Computed values

Formula; System; Functional; Remark; Binding energy (positive if bound) relative to 2 separate atoms of interstitial H 6.5 Å into the Si (Fermi level at the CBM of Si) [eV]
Si vacancy with added 2 H near the interface of HfO2/SiO2 on Si(001); 3.0 Å deep in Si, interface 1, top SiO2/Si(001) interface; r²SCAN; "one site in one model; not checked against measurements"; 4.18